At the r2SCAN-D4//ωB97X-D3(BJ) level, the gas-phase addition WOF4 + HF → W(OH)F5 (remark: not checked against measurements) shows a molar reaction enthalpy Δ_rH at T = 298 K of -58.0 kJ mol⁻¹.